Compound & System & Theory & Remark & Result \\
\hline
Si(100)-(2×1) with two Cl per dimer, one on each dimer atom & reaction Hf(MeCp)2Me(OMe) → HfC13H17O(Cl)* + CH3* (in which the surface's Si-Cl bond parts, with what it took from the surface in brackets; Hf(MeCp)2Me(OMe) = methoxo(methyl)bis(methylcyclopentadienyl)hafnium), 1.18 nm² cell & r2SCAN+rVV10 & not checked against measurements; a product has no bond to the surface, and might desorb & reaction energy (from the separated reactants to the adsorbed products) -1.82 eV \\
clean TiN (100) facet & reaction TiBr4 → TiBr3* + Br* at a full inhibitor layer of butanethiol (bound by BuSH → C4H9S* + ½ H2; 5.6 per nm²), less one molecule per cell,, 1.78 nm² cell & r2SCAN+rVV10 & not checked against measurements; other bonds change too; the inhibitors move aside, over an unknown barrier; the reference layer relaxed to a lower form & reaction energy (from the separated reactants to the adsorbed products) -0.71 eV \\
amorphous HfO2 with 6.7 OH per nm² & reaction O-[C3H9Si]* + HfCp(OMe)3 → O-Hf(C5H5)(OMe)2* + [C3H9Si]OMe (HfCp(OMe)3 = (cyclopentadienyl)trimethoxohafnium) at a full inhibitor layer of (dimethylamino)trimethylsilane (bound by SiMe3(NMe2) + H* → SiC3H9* + C2H7N; 2.5 per nm²), less one molecule per cell,, 1.19 nm² cell & ωB97M-V//r2SCAN+rVV10 & not checked against measurements; one patch of a glass that a learned potential made & reaction energy (from the separated reactants to the adsorbed products) -1.48 eV; reaction energy (from the separated reactants to the separated products) -1.31 eV \\
amorphous WO3 with 4.1 OH per nm² (a model of tungsten's native oxide) & reaction Mo(MeCp)(CO)2(NO) → Mo(CO)2(NO)* + MeCp* (Mo(MeCp)(CO)2(NO) = dicarbonyl(methylcyclopentadienyl)(nitrosyl)molybdenum), 1.46 nm² cell & r2SCAN+rVV10 & not checked against measurements; one patch of a glass that a learned potential made & reaction energy (from the separated reactants to the adsorbed products) 0.21 eV \\